{"compound": "SrAl2ZrO6", "space_group": "R32", "method": "rev-vdW-DF2", "calculated smallest direct gap [eV]": 3.557}
{"compound": "W2TiRuO8", "space_group": "Cm", "method": "r2SCAN", "mean distance from the Ru site to its 6 nearest neighbours [Å]": 2.043}
{"compound": "GeSi₄", "space_group": "R3m", "system": "+1% uniaxial strain along [0001]", "method": "PBE", "energy relative to the unstrained cell [meV/atom]": 1.064, "uniaxial stress, positive in tension [GPa]": 1.661}
{"compound": "VGe₂As", "system": "2D form", "method": "PBE", "work function [eV]": 4.42}